First-principles data

| formula | symmetry | theory | result |
|---|---|---|---|
| RbTmO2 | R-3m | DFT-r2SCAN | effective mass of electrons 0.57 mₑ |
| tetragonal CoCu4Pt5 | P4/mmm | DFT-r2SCAN | mean atomic volume 13 Å³/atom |
| orthorhombic Au3Ca4Pt | Pmm2 | DFT-r2SCAN | distance between the nearest platinum and gold atoms 2.83 angstrom; closest Au–Au contact distance 2.85 angstrom; distance between the nearest calcium and platinum atoms 2.94 angstrom; distance between the nearest calcium and gold atoms 3.03 angstrom |
| rhombohedral Ca2Si2SrZn2 | R-3m | r2SCAN+rVV10 | density of states at the Fermi energy 0.29 per eV per atom |